{"compound": "pristine iridium (111) substrate", "system": "surface Ir atom (bonded to 9 Ir, and to B of the adsorbate; 0.1 Å above the adsorbate-free surface's top heavy atom; one of 2 alike) beside the adsorbed product of the step BCl3 → BCl2* + Cl*, surface coverage 0.98 nm⁻²", "method": "r2SCAN+rVV10", "remark": "the product may have lower forms", "shortest Ir–Ir bond [Å]": 2.71, "longest Ir-Ir bond distance [Å]": 2.77, "length of the Ir-B bond to the adsorbed species [Å]": 2.13}